1. amorphous InGaZnO4 quenched at 3 K/ps, O atom (bonded to 3 In; 2.21 Å from the defect) at interstitial H (charge +1; as a hydroxyl; nearest metals Zn at 2.4 Å, In at 2.6 Å, In at 2.7 Å, In at 2.8 Å and In at 2.8 Å): DFT (r2SCAN) (remark: such values missed their lab check; a learned potential made the glass) ¹⁷O C_Q 4.26 MHz, quadrupolar asymmetry parameter ηQ 0.31